r²SCAN+U run on Ni9CuO10 in No. 2, at 300 K finished: median heat-carrier MFP = 47 nm, median group velocity vg of the heat carriers = 3.5 km/s, median lifetime of the phonons responsible for heat conduction = 11 ps
r²SCAN+U run on PtNiO3 in No. 148, at 600 K finished: median heat-carrier MFP = 50 nm, median group velocity vg of the heat carriers = 2.9 km/s, median lifetime of the phonons responsible for heat conduction = 15 ps
r²SCAN run on LaSb3O9 in No. 63, at 600 K finished: median heat-carrier MFP = 15 nm, median group velocity vg of the heat carriers = 2.8 km/s, median lifetime of the phonons responsible for heat conduction = 4.6 ps
r²SCAN+rVV10 run on Sn2Mg2As3P in No. 5, at 300 K finished: median heat-carrier MFP = 200 nm, median group velocity vg of the heat carriers = 2.3 km/s, median lifetime of the phonons responsible for heat conduction = 83 ps
r²SCAN run on G-type La2Si2O7, at 300 K finished: median heat-carrier MFP = 10 nm, median group velocity vg of the heat carriers = 2.3 km/s, median lifetime of the phonons responsible for heat conduction = 4.0 ps
r²SCAN+U run on Sr8Fe2Ru2O13 in C2/m, at 300 K finished: median heat-carrier MFP = 32 nm, median group velocity vg of the heat carriers = 3.0 km/s, median lifetime of the phonons responsible for heat conduction = 10 ps
r²SCAN+rVV10 run on Bi2Sr2O2Te3 in No. 12, at 600 K finished: median heat-carrier MFP = 6.5 nm, median group velocity vg of the heat carriers = 1.5 km/s, median lifetime of the phonons responsible for heat conduction = 4.5 ps
r²SCAN run on spinel Sc2MnSe4, at 300 K finished: median heat-carrier MFP = 110 nm, median group velocity vg of the heat carriers = 2.2 km/s, median lifetime of the phonons responsible for heat conduction = 38 ps
r²SCAN run on RhPtCa2O6 in No. 12, at 600 K finished: median heat-carrier MFP = 15 nm, median group velocity vg of the heat carriers = 3.2 km/s, median lifetime of the phonons responsible for heat conduction = 4.8 ps
r²SCAN run on NdHo3S6 in P21/m, at 300 K finished: median heat-carrier MFP = 40 nm, median group velocity vg of the heat carriers = 2.2 km/s, median lifetime of the phonons responsible for heat conduction = 18 ps
r²SCAN+rVV10 run on HfTe3 in No. 11, at 600 K finished: median heat-carrier MFP = 15 nm, median group velocity vg of the heat carriers = 1.7 km/s, median lifetime of the phonons responsible for heat conduction = 7.9 ps
r²SCAN run on Zr3PbO4F6 in No. 225, at 600 K finished: median heat-carrier MFP = 2.9 nm, median group velocity vg of the heat carriers = 2.3 km/s, median lifetime of the phonons responsible for heat conduction = 1.1 ps